Relaxed structures from a DFT study of an O vacancy near the interface of Hf0.5Zr0.5O2/SiO2 on Si(001)

They can include metastable forms and reference structures, such as a clean host or a free molecule. Learned potentials proposed many of the starting structures, and made any amorphous part.

A periodic cell (H4Hf17O129Si122Zr16, charge -1, net moment 1 μB), relaxed in HSE06:
288
Lattice="10.8885 0 0 0 10.8885 0 1.0861 -0.355 38.0228" pbc="T T T"
O 2.9 2.718 0.195
O 8.362 8.106 0.247
Si 4.069 3.851 0.299
Si 9.503 9.261 0.271
Si 1.635 1.725 0.447
Si 2.045 7.05 0.368
Si 4.151 9.386 0.441
Si 7.239 6.97 0.52
Si 7.546 1.799 0.588
Si 9.223 3.575 0.64
Si 2.879 0.053 1.639
Si 0.294 8.152 1.552
Si 8.535 0.021 1.724
Si 5.72 2.793 1.675
Si 3.071 5.469 1.725
Si 8.356 5.388 1.822
Si 5.683 8.2 1.77
Si 0.15 2.767 1.882
Si 4.327 1.384 2.996
Si 9.842 6.8 3.011
Si 1.583 9.531 3.016
Si 1.616 4.165 3.088
Si 4.391 6.803 3.142
Si 7.092 9.579 3.066
Si 9.834 1.293 3.211
Si 6.978 4.109 3.182
Si 5.694 0.04 4.4
Si 2.99 2.75 4.394
Si 2.973 8.197 4.401
Si 8.469 8.176 4.387
Si 8.408 2.714 4.455
Si 0.276 5.501 4.457
Si 0.318 10.843 4.51
Si 5.702 5.478 4.554
Si 1.672 1.38 5.804
Si 7.047 1.374 5.801
Si 4.316 4.091 5.823
Si 9.798 4.099 5.788
Si 7.124 6.846 5.822
Si 1.635 6.856 5.799
Si 9.804 9.506 5.816
Si 4.353 9.553 5.776
Si 8.438 0.015 7.13
Si 0.285 2.742 7.147
Si 3.026 0.031 7.175
Si 5.711 2.746 7.159
Si 2.982 5.489 7.152
Si 8.466 5.461 7.18
Si 0.284 8.174 7.184
Si 5.735 8.209 7.153
Si 4.389 1.395 8.542
Si 9.794 1.376 8.497
Si 1.633 4.132 8.504
Si 7.08 4.094 8.522
Si 4.372 6.827 8.509
Si 1.656 9.541 8.521
Si 7.109 9.564 8.518
Si 9.826 6.819 8.553
Si 11.144 -0.004 9.845
Si 3.031 2.81 9.847
Si 5.784 0.049 9.882
Si 8.437 2.727 9.883
Si 0.291 5.458 9.908
Si 5.735 5.471 9.876
Si 3.041 8.197 9.886
Si 8.459 8.198 9.887
Si 1.64 1.41 11.086
Si 9.771 4.109 11.235
Si 1.671 6.832 11.243
Si 7.089 6.84 11.232
Si 4.463 9.556 11.217
Si 7.118 1.374 11.314
Si 4.397 4.134 11.279
Si 9.803 9.548 11.284
Si 3.068 0.121 12.389
Si 11.152 2.678 12.472
Si 3.061 5.538 12.634
Si 8.43 5.502 12.611
Si 11.198 8.181 12.608
Si 8.436 -0.032 12.715
Si 5.768 2.776 12.658
Si 5.816 8.213 12.652
Si 1.779 9.633 13.722
Si 1.636 4.054 13.751
Si 4.386 1.345 13.912
Si 9.861 1.343 13.961
Si 7.083 4.172 14.047
Si 9.832 6.827 13.998
Si 4.381 6.958 14.045
Si 7.169 9.472 14.205
Si 0.659 0.187 15.147
Si 2.736 2.515 15.092
Si 11.018 5.162 15.112
Si 8.758 2.981 15.211
Si 3.464 8.862 15.152
Si 5.262 10.457 15.189
Si 5.934 5.817 15.37
O 1.666 1.388 15.585
Si 8.391 7.828 15.617
O 9.902 4.071 15.67
O 7.16 6.785 15.847
H 0.901 5.779 16.208
O 8.106 2.254 16.516
O 3.174 3.272 16.453
O 11.326 10.217 16.523
H 5.473 -0.013 16.603
O 5.109 5.483 16.733
O 2.794 8.859 16.66
O 9.072 8.018 17.111
Si 1.471 9.361 17.464
O 0.7 8.023 17.893
Si 7.849 2.792 18.032
Si 2.659 3.357 17.99
O 6.608 3.821 17.953
O 1.146 3.961 18.051
O 10.146 5.82 18.079
Si 5.342 4.793 18.178
Si 10.128 7.427 18.247
O 9.29 3.389 18.481
O 2.623 1.88 18.612
O 3.901 4.19 18.663
Si 10.583 4.38 18.716
O 1.933 10.242 18.73
O 7.257 1.628 18.955
O 5.845 5.835 19.31
Si 1.97 0.753 19.559
O 9.886 7.822 19.807
O 11.337 1.18 19.931
O 6.435 10.174 19.889
Si 7.32 0.622 20.22
O 8.918 0.342 20.344
O 10.8 4.471 20.278
Si 6.379 5.639 20.835
O 2.839 0.625 20.891
Si 10.18 1.042 21.039
O 7.813 4.956 21.045
Hf 5.64 9.121 21.334
O 6.481 7.184 21.406
Si 10.256 7.277 21.357
O 6.786 1.207 21.615
O 5.237 4.745 21.58
O 2.839 5.863 21.634
O 3.784 8.303 21.62
O 1.048 7.845 21.802
O 9.912 2.421 21.892
Zr 9.647 4.635 21.892
O 2.985 3.253 22.229
Si 3.769 4.655 22.213
Si 2.597 7.363 22.193
O 10.601 0.133 22.32
O 9.567 8.357 22.426
O 4.757 10.508 22.637
O 7.062 9.443 22.691
Hf 3.102 1.084 22.782
O 11.29 4.913 23.176
Zr 7.527 7.485 23.315
O 2.197 10.02 23.303
Zr 11.19 9.333 23.394
Hf 6.49 0.615 23.529
O 1.418 1.909 23.51
O 4.869 1.939 23.708
O 3.744 4.904 23.848
O 2.796 7.48 23.843
Hf 10.271 1.678 23.883
O 8.233 1.733 23.962
O 6.791 5.376 23.971
O 5.502 7.68 24.037
O 9.066 4.253 24.066
Hf 1.804 3.866 24.172
Zr 4.047 9.245 24.167
O 10.531 -0.152 24.816
Zr 10.194 5.884 24.828
O 11.211 7.785 24.755
Zr 7.432 3.527 24.959
Hf 5.15 5.923 25.028
O 8.551 7.453 24.979
O 5.901 10.101 25.022
O 3.454 0.332 25.109
O 11.016 3.017 25.293
O 1.212 5.439 25.544
O 6.532 1.569 25.612
Zr 4.501 2.145 25.744
O 5.524 3.994 25.831
O 2.679 3.008 25.863
Hf 1.959 7.284 25.996
O 3.477 8.751 26.064
O 3.655 6.08 26.463
O 6.563 6.326 26.539
O 8.517 9.754 26.601
O 9.632 5.976 26.745
Zr 6.677 -0.248 26.796
O 7.868 3.701 26.923
O 1.098 9.127 26.934
Hf 10.402 10.48 26.87
O 1.367 0.796 27.001
Hf 8.187 7.586 26.973
Zr 2.898 10.463 26.974
O 9.861 1.506 27.116
Hf 0.863 2.739 27.163
O 4.637 0.791 27.389
O 6.441 8.795 27.694
Zr 6.448 4.882 27.961
O 1.777 6.868 28.073
O 9.844 7.9 28.201
O 7.194 1.108 28.271
O 2.204 3.751 28.345
O 10.317 3.907 28.281
Hf 8.779 2.51 28.433
O 4.876 3.581 28.43
Zr 3.26 5.503 28.453
O 7.936 6.112 28.717
Hf 9.881 5.839 28.868
O 5.084 6.376 28.927
O 2.685 9.664 28.946
Zr 11.623 8.509 29.044
O 10.518 10.339 28.954
Zr 5.537 1.835 29.268
O 0.854 1.883 29.5
O 7.229 3.456 29.496
Hf 5.679 8.3 29.487
O 5.303 10.442 29.748
O 3.657 1.483 29.965
O 11.034 6.925 30.224
O 9.176 1.868 30.342
Hf 2.319 2.986 30.25
O 2.83 5.102 30.392
O 7.293 8.209 30.485
Hf 3.496 10.339 30.596
Zr 10.821 0.503 30.662
O 9.515 4.635 30.869
O 4.331 8.463 31.002
O 11.755 9.362 30.964
O 5.808 2.471 31.338
Zr 7.875 3.231 31.476
O 1.926 0.829 31.722
O 1.045 3.693 31.746
Si 7.677 8.431 32.03
O 3.497 3.402 32.117
Si 10.564 4.487 32.074
O 7.063 4.938 32.2
Hf 11.134 7.858 32.21
O 9.144 7.886 32.277
O 9.853 0.135 32.401
O 2.37 7.22 32.362
O 7.44 9.978 32.414
Zr 2.494 5.195 32.511
Si 4.796 2.603 32.605
O 11.203 5.815 32.716
O 7.783 1.732 32.759
O 3.207 9.847 32.819
O 6.498 7.615 32.889
Si 8.381 0.267 33.034
O 4.216 1.15 33.037
Hf 4.042 7.963 33.046
Si 2.724 0.477 33.103
O 4.733 5.971 33.056
O 9.8 3.579 33.211
Si 6.376 5.961 33.206
O 5.404 3.321 33.945
O 11.18 8.699 34.023
O 1.915 0.783 34.438
O 2.432 5.227 34.488
O 7.189 5.852 34.625
O 8.236 0.074 34.66
Si 10 3.438 34.855
O 3.408 7.642 34.919
O 11.519 2.885 35.233
O 8.815 2.501 35.39
O 9.629 4.903 35.419
O 9.266 7.46 35.366
O 3.486 2.543 35.47
Si 5.109 2.805 35.471
Si 2.448 6.469 35.519
Si 10.763 8.13 35.455
O 6.207 1.594 35.635
Si 1.964 1.948 35.567
Si 8.487 6.06 35.586
Si 7.814 1.254 35.672
O 11.831 6.981 35.843
O 5.447 3.809 36.72
O 10.824 9.217 36.7
O 1.899 1.254 37.036
O 2.897 5.913 36.989
O 7.878 6.011 37.096
O 8.155 0.799 37.179
H 10.796 3.653 37.34
H 5.888 9.604 37.258
O 4.159 7.897 37.991

A periodic cell (H4Hf17O129Si122Zr16, charge +1, net moment 1 μB), relaxed in HSE06:
288
Lattice="10.8885 0 0 0 10.8885 0 1.0861 -0.355 38.0228" pbc="T T T"
O 2.848 2.743 0.199
O 8.311 8.124 0.216
Si 4.032 3.859 0.337
Si 9.452 9.28 0.293
Si 1.999 7.075 0.409
Si 4.091 9.412 0.442
Si 1.593 1.75 0.498
Si 7.177 7.003 0.524
Si 7.497 1.803 0.613
Si 9.163 3.584 0.653
Si 0.236 8.169 1.568
Si 8.484 0.033 1.745
Si 2.828 0.068 1.656
Si 5.671 2.795 1.695
Si 3.027 5.487 1.743
Si 8.291 5.409 1.811
Si 5.622 8.23 1.77
Si 0.092 2.795 1.902
Si 4.267 1.399 3.009
Si 9.773 6.817 3.009
Si 1.521 9.553 3.023
Si 1.556 4.194 3.096
Si 4.339 6.831 3.148
Si 7.028 9.6 3.07
Si 9.777 1.315 3.223
Si 6.921 4.131 3.181
Si 5.629 0.056 4.404
Si 2.924 2.771 4.391
Si 2.909 8.218 4.399
Si 8.4 8.193 4.378
Si 0.256 -0.026 4.513
Si 8.345 2.736 4.454
Si 0.207 5.527 4.454
Si 5.642 5.497 4.55
Si 1.605 1.405 5.797
Si 6.976 1.398 5.793
Si 4.247 4.113 5.81
Si 9.731 4.124 5.78
Si 1.562 6.882 5.79
Si 7.057 6.868 5.812
Si 9.729 9.526 5.801
Si 4.282 9.573 5.771
Si 8.363 0.033 7.11
Si 0.214 2.765 7.13
Si 5.632 2.765 7.142
Si 2.908 5.51 7.131
Si 5.662 8.226 7.136
Si 2.953 0.054 7.161
Si 8.395 5.486 7.164
Si 0.205 8.198 7.166
Si 4.311 1.415 8.526
Si 9.716 1.4 8.466
Si 6.997 4.121 8.489
Si 1.564 4.154 8.482
Si 4.292 6.849 8.482
Si 9.748 6.845 8.534
Si 1.568 9.572 8.494
Si 7.029 9.586 8.493
Si 11.06 0.03 9.817
Si 8.348 2.747 9.834
Si 2.952 2.828 9.829
Si 5.645 5.485 9.842
Si 2.953 8.226 9.841
Si 5.701 0.064 9.858
Si 11.108 5.482 9.872
Si 8.372 8.224 9.86
Si 1.554 1.435 11.068
Si 9.692 4.122 11.168
Si 1.596 6.864 11.197
Si 6.99 6.858 11.185
Si 4.357 9.578 11.18
Si 9.708 9.592 11.243
Si 7.029 1.407 11.269
Si 4.319 4.147 11.256
Si 2.984 0.15 12.37
Si 11.051 2.708 12.434
Si 8.347 5.505 12.521
Si 11.115 8.225 12.535
Si 5.683 2.779 12.639
Si 2.976 5.56 12.585
Si 5.686 8.212 12.595
Si 8.336 0.021 12.672
Si 1.525 4.109 13.694
Si 1.686 9.655 13.684
Si 4.281 1.377 13.918
Si 9.768 1.383 13.939
Si 9.723 6.869 13.866
Si 7.039 4.176 13.985
Si 4.293 6.933 14.028
Si 6.994 9.534 14.091
Si 2.618 2.588 15.047
Si 10.922 5.261 15.035
Si 0.582 0.239 15.094
Si 3.313 8.799 15.123
Si 8.722 3.051 15.204
Si 5.098 10.443 15.188
Si 5.907 5.794 15.306
Si 8.234 7.918 15.368
O 1.571 1.448 15.563
O 9.84 4.169 15.67
O 7.08 6.834 15.771
H 0.785 5.918 16.128
O 2.998 3.401 16.407
O 11.25 10.291 16.491
H 5.375 -0.053 16.6
O 8.132 2.377 16.58
O 2.522 8.63 16.58
O 5.247 5.307 16.716
O 8.974 8.264 16.805
Si 1.371 9.411 17.413
Si 2.528 3.522 17.94
Si 7.933 2.856 18.103
O 1.069 4.258 18.067
O 9.96 6.143 18.059
Si 9.803 7.751 18.095
O 6.475 3.544 18.223
Si 5.316 4.686 18.188
O 11.29 8.369 18.177
O 9.272 3.679 18.524
O 2.135 10.332 18.502
O 2.412 2.065 18.598
O 3.815 4.238 18.634
Si 10.513 4.74 18.65
O 7.854 1.573 19.09
O 5.798 5.733 19.329
Si 1.996 0.761 19.41
O 9.007 8.248 19.451
O 11.29 0.917 19.777
O 6.458 10.284 19.901
O 10.73 4.925 20.242
Si 7.455 0.584 20.266
O 9.036 -0.169 20.555
O 2.844 0.631 20.766
Si 6.288 5.367 20.832
O 7.736 4.673 20.888
Si 9.063 8.989 20.873
Si 10.342 0.86 21.039
O 3.855 8.257 21.141
Hf 5.667 8.96 21.217
O 5.291 4.279 21.546
O 3.139 5.73 21.538
Zr 9.551 4.372 21.633
O 6.235 6.818 21.586
O 7.182 1.235 21.691
O 9.861 2.262 21.661
O 10.29 8.718 21.794
O 7.737 8.8 21.788
Si 3.084 7.235 22.136
O 2.861 3.147 22.178
Si 3.828 4.425 22.186
O 10.94 0.197 22.367
O 1.557 7.624 22.353
O 5.094 10.5 22.538
Hf 3.202 1.003 22.649
O 9.167 6.104 22.678
O 10.944 4.301 23.238
Zr 0.761 9.227 23.216
Zr 7.453 7.233 23.321
O 2.599 10.05 23.37
Hf 6.556 1.002 23.58
O 3.827 7.29 23.618
O 1.584 1.745 23.666
O 4.797 1.949 23.695
O 3.79 4.68 23.828
Hf 10.429 1.657 23.928
O 8.419 2.411 24.019
O 6.834 5.344 23.959
Hf 1.85 3.741 24.221
Zr 4.645 9.224 24.248
Zr 10.422 6.132 24.294
O 6.668 10.17 24.621
O 8.852 7.638 24.746
O 6.004 7.7 24.709
O 11.454 7.935 24.785
O 10.447 -0.115 24.862
Hf 5.054 5.894 25.015
O 1.312 5.516 25.206
Zr 7.631 3.894 25.251
O 4.201 0.101 25.379
O 11.077 2.864 25.424
O 6.631 1.602 25.622
O 9.158 5.306 25.606
O 5.592 3.988 25.748
Zr 4.595 2.211 25.849
O 2.714 2.961 25.908
O 3.411 8.63 25.88
Hf 1.985 7.211 26.203
O 3.683 5.972 26.489
O 6.742 6.136 26.62
Hf 8.515 7.181 26.665
Zr 6.879 10.615 26.681
Hf 10.531 10.334 26.847
O 8.572 9.395 26.881
O 1.579 0.611 26.958
Zr 3.205 10.315 27.035
O 1.244 9.043 27.095
O 7.801 3.639 27.218
O 9.983 1.308 27.298
Hf 0.991 2.534 27.278
O 10.367 7.005 27.497
O 5.609 9.387 27.547
O 4.563 1.151 27.593
O 2.068 6.861 28.234
O 7.255 1.012 28.265
O 10.383 3.832 28.263
Zr 6.602 4.983 28.304
O 2.247 3.7 28.411
Hf 8.822 2.393 28.511
O 4.961 3.792 28.6
Zr 3.471 5.385 28.576
O 8.265 6.123 28.704
O 5.217 6.517 28.973
O 2.964 9.592 29.018
O 10.581 10.06 28.991
Hf 10.119 5.671 29.055
Zr 1.061 8.494 29.123
Zr 5.579 1.782 29.346
Hf 5.555 8.547 29.438
O 0.925 1.764 29.485
O 7.314 3.375 29.636
O 5.358 -0.24 29.989
O 3.678 1.551 30.092
O 11.084 7.021 30.21
Hf 2.307 2.973 30.348
O 7.268 8.379 30.288
O 9.266 1.789 30.398
O 2.83 5.092 30.431
Zr 10.847 0.406 30.673
Hf 3.499 10.447 30.761
O 9.614 4.615 30.917
O 1.124 9.383 31.002
O 4.397 8.575 31.07
O 5.861 2.454 31.433
Zr 7.926 3.185 31.599
O 1.897 0.877 31.796
O 1.075 3.704 31.856
Si 7.698 8.449 31.856
O 9.189 7.924 32.048
O 3.539 3.434 32.147
Si 10.603 4.506 32.184
O 7.081 4.915 32.18
Hf 11.172 7.913 32.26
O 9.898 0.007 32.397
O 2.413 7.242 32.37
O 7.467 9.951 32.392
Zr 2.56 5.217 32.59
Si 4.812 2.605 32.659
O 11.22 5.877 32.742
O 6.57 7.579 32.715
O 7.878 1.663 32.801
O 3.172 9.874 32.898
Si 8.431 0.18 33.07
O 4.182 1.154 33.05
O 4.755 6.003 33.058
Hf 4.06 7.994 33.097
Si 2.683 0.505 33.196
Si 6.409 5.976 33.163
O 9.777 3.615 33.271
O 5.411 3.32 33.992
O 11.132 8.738 34.035
O 1.859 0.8 34.506
O 2.441 5.249 34.528
O 7.187 5.894 34.588
O 8.255 0.019 34.688
Si 9.975 3.445 34.935
O 3.411 7.652 34.938
O 11.51 2.927 35.261
O 9.247 7.471 35.337
O 8.801 2.467 35.396
O 3.475 2.535 35.477
Si 5.106 2.785 35.519
O 9.576 4.91 35.468
Si 10.729 8.157 35.483
O 6.198 1.558 35.624
Si 1.941 1.978 35.631
Si 8.45 6.089 35.603
Si 2.437 6.497 35.566
Si 7.805 1.212 35.694
O 11.813 7.01 35.812
O 5.448 3.79 36.75
O 10.793 9.239 36.712
O 2.852 5.93 37.023
O 1.856 1.281 37.08
O 7.802 6.066 37.084
O 8.131 0.777 37.199
H 5.817 9.629 37.249
H 10.731 3.644 37.345
O 4.096 7.922 37.99

A periodic cell (H4Hf17O129Si122Zr16, charge +1, net moment 1 μB), relaxed in HSE06:
288
Lattice="10.8885 0 0 0 10.8885 0 1.0861 -0.355 38.0228" pbc="T T T"
O 2.893 2.726 0.192
Si 4.063 3.858 0.282
O 8.364 8.107 0.255
Si 9.499 9.266 0.267
Si 1.629 1.731 0.429
Si 2.047 7.056 0.362
Si 4.155 9.392 0.429
Si 7.239 6.97 0.511
Si 7.544 1.804 0.578
Si 9.224 3.579 0.626
Si 2.88 0.059 1.633
Si 0.295 8.158 1.557
Si 8.531 0.027 1.726
Si 5.718 2.799 1.673
Si 3.071 5.472 1.727
Si 8.36 5.389 1.82
Si 5.684 8.205 1.768
Si 0.147 2.771 1.877
Si 4.327 1.388 2.986
Si 9.844 6.802 3.005
Si 1.586 9.539 3.009
Si 1.617 4.165 3.079
Si 4.393 6.807 3.135
Si 7.093 9.58 3.06
Si 9.835 1.297 3.205
Si 6.978 4.113 3.175
Si 5.696 0.045 4.401
Si 2.993 2.752 4.397
Si 2.976 8.203 4.403
Si 8.472 8.178 4.39
Si 0.32 -0.041 4.511
Si 8.41 2.719 4.458
Si 0.277 5.502 4.458
Si 5.704 5.481 4.555
Si 1.674 1.382 5.802
Si 7.051 1.375 5.798
Si 4.321 4.092 5.821
Si 9.802 4.101 5.786
Si 7.127 6.847 5.818
Si 1.64 6.856 5.793
Si 9.809 9.508 5.813
Si 4.357 9.556 5.772
Si 8.443 0.016 7.135
Si 3.031 0.033 7.18
Si 0.289 2.744 7.153
Si 5.716 2.747 7.164
Si 2.987 5.491 7.157
Si 8.47 5.463 7.185
Si 0.289 8.175 7.187
Si 5.74 8.212 7.158
Si 4.396 1.395 8.541
Si 9.8 1.377 8.498
Si 1.64 4.133 8.506
Si 7.087 4.095 8.522
Si 4.38 6.827 8.508
Si 1.663 9.541 8.52
Si 7.115 9.564 8.518
Si 9.832 6.82 8.552
Si 5.791 0.05 9.891
Si 11.149 -0.005 9.852
Si 8.444 2.728 9.893
Si 3.04 2.81 9.854
Si 0.298 5.46 9.915
Si 5.743 5.472 9.885
Si 3.049 8.198 9.894
Si 8.466 8.198 9.895
Si 1.651 1.405 11.085
Si 9.781 4.111 11.239
Si 1.679 6.832 11.247
Si 7.099 6.838 11.236
Si 4.475 9.55 11.22
Si 7.126 1.373 11.32
Si 4.408 4.131 11.283
Si 9.81 9.547 11.287
Si 3.078 0.118 12.399
Si 11.164 2.675 12.479
Si 3.071 5.536 12.639
Si 8.44 5.502 12.629
Si 11.205 8.18 12.618
Si 8.445 -0.034 12.727
Si 5.779 2.775 12.671
Si 5.829 8.211 12.666
Si 1.791 9.627 13.725
Si 1.647 4.053 13.752
Si 4.397 1.34 13.918
Si 9.878 1.339 13.961
Si 9.843 6.829 14.01
Si 4.391 6.951 14.047
Si 7.096 4.168 14.06
Si 7.177 9.474 14.217
Si 2.746 2.515 15.1
Si 11.036 5.163 15.121
Si 0.675 0.183 15.16
Si 8.782 2.977 15.224
Si 3.471 8.85 15.16
Si 5.268 10.454 15.206
Si 5.946 5.816 15.389
O 1.677 1.388 15.595
Si 8.402 7.832 15.636
O 9.925 4.068 15.682
O 7.174 6.785 15.854
H 0.927 5.78 16.211
O 8.143 2.244 16.531
O 3.195 3.275 16.454
O 11.342 10.206 16.53
H 5.481 -0.015 16.619
O 2.79 8.816 16.66
O 5.127 5.493 16.757
O 9.072 8.024 17.137
Si 1.483 9.346 17.47
O 6.635 3.819 17.945
O 0.694 8.031 17.938
Si 7.872 2.788 18.039
Si 2.685 3.356 17.992
O 1.169 3.96 18.054
O 10.154 5.815 18.052
Si 5.369 4.788 18.193
Si 10.126 7.418 18.262
O 9.312 3.384 18.51
O 2.634 1.879 18.61
O 3.927 4.181 18.674
Si 10.603 4.386 18.689
O 1.974 10.231 18.721
O 7.277 1.637 18.976
O 5.887 5.811 19.336
Si 1.997 0.739 19.547
O 9.878 7.748 19.842
O 11.359 1.14 19.935
O 6.428 10.183 19.893
Si 7.337 0.613 20.222
O 8.932 0.298 20.326
O 10.82 4.523 20.261
O 2.868 0.617 20.879
Si 6.389 5.619 20.871
Si 10.196 0.983 21.027
O 7.834 4.955 21.115
Hf 5.616 9.133 21.326
O 6.463 7.174 21.436
Si 10.245 7.235 21.392
O 6.839 1.199 21.632
O 5.238 4.71 21.585
O 2.85 5.858 21.627
O 3.771 8.306 21.599
O 1.034 7.803 21.819
O 9.94 2.372 21.876
Zr 9.688 4.517 21.858
O 2.967 3.242 22.225
Si 3.764 4.64 22.207
Si 2.605 7.355 22.194
O 10.587 0.075 22.318
O 9.55 8.273 22.483
O 4.758 10.523 22.64
O 7.027 9.426 22.709
Hf 3.103 1.087 22.765
O 11.287 4.865 23.161
O 2.184 10.016 23.296
Zr 7.389 7.494 23.371
Zr 11.191 9.292 23.401
Hf 6.484 0.657 23.543
O 1.408 1.883 23.517
O 4.855 1.943 23.693
O 3.718 4.894 23.842
O 2.815 7.484 23.843
Hf 10.292 1.601 23.903
O 6.704 5.478 23.905
O 8.263 1.874 23.962
O 8.977 4.538 23.955
O 5.481 7.733 24.107
Hf 1.8 3.841 24.165
Zr 4.017 9.29 24.189
O 10.517 -0.2 24.821
O 11.232 7.771 24.783
Zr 10.253 5.898 24.865
Zr 7.437 3.605 24.951
Hf 5.087 5.931 25.036
O 8.561 7.417 24.952
O 5.898 10.136 25.019
O 3.445 0.333 25.108
O 10.95 3.037 25.265
O 1.239 5.428 25.548
O 6.539 1.592 25.582
Zr 4.503 2.15 25.739
O 5.523 3.999 25.752
O 2.658 2.988 25.855
Hf 1.974 7.291 26.046
O 3.472 8.765 26.085
O 3.649 6.086 26.486
O 6.568 6.307 26.511
O 8.507 9.747 26.584
O 9.662 5.965 26.739
Zr 6.668 -0.248 26.802
O 7.871 3.723 26.896
Hf 10.387 10.469 26.9
O 1.345 0.798 26.979
Hf 8.187 7.584 26.96
O 1.097 9.128 26.951
Zr 2.882 10.478 26.998
O 9.848 1.502 27.106
Hf 0.843 2.742 27.159
O 4.637 0.799 27.375
O 6.445 8.783 27.675
Zr 6.45 4.907 27.975
O 1.778 6.862 28.093
O 9.846 7.897 28.184
O 7.187 1.123 28.251
O 2.195 3.737 28.343
O 10.309 3.91 28.271
Hf 8.773 2.513 28.433
O 4.877 3.587 28.376
Zr 3.26 5.479 28.483
O 7.942 6.135 28.698
Hf 9.884 5.84 28.883
O 5.096 6.365 28.926
O 2.666 9.683 28.959
O 10.496 10.334 28.96
Zr 11.615 8.511 29.062
Zr 5.534 1.853 29.256
O 11.721 1.875 29.481
O 7.224 3.471 29.48
Hf 5.688 8.302 29.485
O 5.311 10.442 29.719
O 3.658 1.489 29.945
O 11.027 6.924 30.225
O 9.161 1.873 30.333
Hf 2.294 2.966 30.258
O 2.828 5.083 30.394
O 7.299 8.209 30.481
Hf 3.516 10.348 30.596
Zr 10.809 0.501 30.672
O 9.508 4.646 30.853
O 4.335 8.466 30.989
O 11.72 9.365 30.972
O 5.796 2.488 31.317
Zr 7.864 3.236 31.48
O 1.92 0.842 31.703
O 1.026 3.692 31.743
Si 7.67 8.43 32.032
O 3.477 3.391 32.12
Si 10.549 4.493 32.068
O 7.052 4.942 32.192
Hf 11.123 7.858 32.227
O 9.135 7.88 32.285
O 9.838 0.151 32.402
O 2.365 7.212 32.35
O 7.431 9.978 32.407
Zr 2.483 5.188 32.526
Si 4.787 2.601 32.593
O 11.192 5.813 32.718
O 7.757 1.731 32.75
O 3.187 9.845 32.795
O 6.483 7.615 32.88
Si 8.362 0.27 33.033
O 4.216 1.135 33.002
Hf 4.032 7.96 33.041
Si 2.715 0.478 33.088
O 4.72 5.967 33.054
O 9.77 3.582 33.194
Si 6.365 5.961 33.203
O 5.398 3.314 33.931
O 11.175 8.706 34.027
O 1.911 0.786 34.422
O 2.419 5.229 34.494
O 7.18 5.855 34.619
O 8.219 0.076 34.656
Si 9.984 3.438 34.841
O 3.397 7.646 34.911
O 11.505 2.886 35.211
O 8.801 2.503 35.381
O 9.621 4.905 35.406
O 9.259 7.464 35.366
Si 1.952 1.953 35.55
O 3.477 2.547 35.455
Si 5.099 2.806 35.46
Si 2.438 6.476 35.52
Si 10.755 8.135 35.458
O 6.194 1.596 35.635
Si 8.48 6.062 35.577
Si 7.801 1.256 35.667
O 11.823 6.988 35.849
O 5.437 3.816 36.706
O 10.816 9.225 36.7
O 1.891 1.264 37.023
O 2.894 5.919 36.987
O 7.877 6.01 37.091
O 8.147 0.802 37.176
H 5.89 9.607 37.244
H 10.801 3.662 37.329
O 4.161 7.901 37.991
